bare Mo(110) versus β-Si3N4(0001) with 6.0 Si-H and 6.0 NH per nm², initial uptake of MoF6 with no inhibitor, precursor at 10 Pa by transition-state theory on r²SCAN+rVV10 (no better than guessing on published processes) (remark: this method missed its lab check on sticking probabilities; first steps on ideal surfaces, not a film's selectivity; this approach missed its lab check on selectivity; uptake on H-terminated Si3N4 is rough; uptake on Mo(110) may be too high) -> log10 of the uptake rate on Mo(110) over that on H-terminated Si3N4 (250 °C) 0.0